With HSE06, we obtain for AlCoRuTa (Pmmm) (on the lattice of TaRuCoCu) (remark: doubtful: a missing or small moment may come from starting with too little spin, or none) a magnetization M of 0.02 μ_B/atom.

With PBEsol, we obtain for Ti2FeCo (P4/mmm) a K0 of 189 GPa.

Calculations on IrSn (P21/c) with r²SCAN+D3(BJ) (remark: doubtful: it includes the strain energy of another functional's geometry) yield a heat of formation of -0.09 eV atom⁻¹.

With HLE17, we obtain for C8H4N2 (P21/c) (at 1.5 GPa) a calculated band gap of 3.37 eV.

Calculations on Al6Mg2N (Fm-3m) with rMS-RPBEl yield an atomic volume of 16.4 A^3/atom.

Calculations on Ga2Mn2Si (P-3m1) with PBEsol yield a K0 of 135 GPa.

With PBEsol, we obtain for CaSc2Zn6 (P6/mmm) an average DOS within approximately ±0.2 eV of the Fermi level of 0.615 states/eV per atom.

With LDA, we obtain for AsNpS (P4/nmm) an average DOS within approximately ±0.2 eV of the Fermi level of 1.894 states/eV per atom, a spin polarisation in the vicinity of the Fermi level of 85.05 % and a largest local spin magnetic moment μ_spin of 3.211 μB.

With PBEsol+DMFT, we obtain for Cu2S2Se2TiZn (Ama2) a highest long-lived on-site d-electron moment in the paramagnetic (PM) phase of 0.374 μB, a largest unscreened (instantaneous) d-shell local moment of 1.526 μB and a m*/m_band of 1.317.

Calculations on Ba2SrCaS4 (Imma) with PBEsol yield a relative energy E_rel (reference: P2/m ordering) of 0.106 meV/atom.

With MACE-MPA-0 (machine-learned potential), we obtain for Cl3CsGa (Pm-3m) a heat of formation of -1.48 eV atom⁻¹.

With HSE06, we obtain for CoGaMg (P4/nmm) a calculated band gap of 0.00 eV.